compound; space group; theory; L* value; CIELAB red-green coordinate a*; CIE b*; CIELAB chroma
Zr2CrCoIr2Al2; P-4m2; r2SCAN meta-GGA; 73; 1; -2; 2
MgTa3Ru4; Pmmm; r2SCAN meta-GGA; 78; 2; -3; 3
Ba3Mg7Al2; R-3m; r2SCAN meta-GGA; 83; -2; 1; 2
ScCo4Ru; F-43m, cubic; r2SCAN meta-GGA; 82; 3; 1; 3